First-principles data

1. CsScS2 (R-3m): HSE06 calculated lowest direct bandgap 3.459 eV, hole effective mass m_h* harmonically averaged over directions 0.514 mₑ
2. Li2MoO4 (Fd-3m): HSE06 calculated lowest direct bandgap 5.645 eV